Simulation summary

| Formula | Symmetry | Case | Method | Result | experimental value |
|---|---|---|---|---|---|
| silver monoxide | P4<sub>2</sub>/mmc | +1.6% equibiaxial strain in (001) | r²SCAN | DOS near E<sub>F</sub> (about ±0.2 eV) 0.420 states/eV per atom; average Fermi velocity 3.707 10⁵ m/s; energy relative to the unstrained structure 2.243 meV per atom; mean biaxial stress (tension positive) 1.788 GPa | - |
| CoPd | P4/mmm | - | PBEsol | DOS near E<sub>F</sub> (about ±0.2 eV) 1.220 states/eV per atom; spin polarization P close to the Fermi level -75.93 %; maximum spin magnetic moment on a single atom 1.891 Bohr magnetons | CoPd (phase not stated): ordered moment 1.97 μB (for Co, neutron diffraction) |